Calculated properties

Calculations on the reaction I(g) → I(surface) on initially unpassivated rhodium (100) surface with iodine adsorbed to an areal density of 7.0 atoms/nm² (periodic surface cell, 1.15 nm² in area) with rev-vdW-DF2//r2SCAN+rVV10 (remark: r2SCAN+rVV10 missed its lab check; r2SCAN+rVV10's magnetism here may be an artefact) yield a mean reaction energy (from zero up to this coverage) of -3.20 eV.

With HSE06//r2SCAN+rVV10, we obtain for the reaction H(g) → H(surface) on rearranged bare (0001)-oriented beta-Si3N4 surface after adsorbing 18.7 × 10¹⁴ H atoms/cm² (periodic surface cell, 1.50 nm² in area) (remark: not checked against measurements; a rebuilt layer, which a real surface needn't reach; its edge-sharing tetrahedra may be unusually reactive) a mean reaction energy (from zero up to this coverage) of -3.01 eV.

Calculations on the reaction 1/2 N2(g) → N(surface) on initially bare Nb(110), after adsorbing 9.8 N per nm² (0.92 nm² cell) with rev-vdW-DF2//r2SCAN+rVV10 (remark: r2SCAN+rVV10 missed its lab check; a rebuilt layer, which a real surface needn't reach) yield a mean reaction energy (from zero up to this coverage) of -2.65 eV and a mean reaction energy (from 6.5 per nm² up to this coverage) of -2.59 eV.

With HSE06//r2SCAN+rVV10, we obtain for the reaction OH(surface) + HBr(g) → Br(surface) + H2O(g) on rearranged form of hydroxylated tetragonal SrTiO3(001), SrO-ended, with OH that bridge two Sr and lattice OH, after replacing 0.8 OH per nm² by Br (1.21 nm² cell) (remark: not checked against measurements) a mean reaction energy (from zero up to this coverage) of -1.28 eV.

Calculations on the reaction 1/2 O2(g) → O(surface) on 1.6 O per nm² adsorbed on Ge(100)-(2×1) with both atoms of every dimer singly capped by H (periodic surface cell, 1.28 nm² in area) with r2SCAN+rVV10 (remark: this method missed its lab check on metals; a rebuilt layer, which a real surface needn't reach) yield a mean reaction energy (from zero up to this coverage) of -2.62 eV and a mean reaction energy (from 0.8 per nm² up to this coverage) of -2.74 eV.

Calculations on the reaction HBr(g) → HBr(surface, split or whole) on previously adsorbate-free (10-10) face of GaN loaded with 4.1 HBr per square nanometer (periodic surface cell, 0.99 nm² in area) with HSE06//r2SCAN+rVV10 (remark: not checked against measurements) yield a mean reaction energy (from zero up to this coverage) of -3.12 eV and a mean reaction energy (from 3.0 per nm² up to this coverage) of -3.15 eV.

With HSE06//r2SCAN+rVV10, we obtain for the reaction Cl(g) → Cl(surface) on initially bare 4H-SiC(11-20), after adsorbing 7.5 Cl per nm² (1.07 nm² cell) (remark: r2SCAN+rVV10 missed its lab check on metals) a mean reaction energy (from zero up to this coverage) of -3.36 eV.